Q: What does TASK give for a stack of monoclinic ZrO2(001) on amorphous SiO2 (interface-1) (remark: one small model of the interface; the same calculation in HSE06 missed its lab check)?
A: The valence band offset (VBM of monoclinic ZrO2 less that of amorphous SiO2) is 0.45 eV and the conduction band offset (CBM of amorphous SiO2 less that of monoclinic ZrO2) is 3.14 eV.

Task: estimate the ωB97M-V/SMD//B3LYP-D4 result for the oxidation of the Ge–Si bond in the SiGe cluster model Ge(SiH₃)(OH)₂-SiH₃ by HO₂⁻ in water (3 extra explicit H2O, [etchant] = 1 M, multistep oxidation pathway) (remark: this method missed its lab check; the change with temperature is unreliable; another path, with a much lower barrier, may be taken instead; ωB97M-V's barriers for Ge and SiGe are far above those from measured etch rates).
Answer: ΔG‡(80 °C, largest rise from reactants or any earlier minimum) 40.0 kJ mol⁻¹ and log10 of the per-bond transition state theory rate in s⁻¹ at 80 °C in 1 M etchant 7.0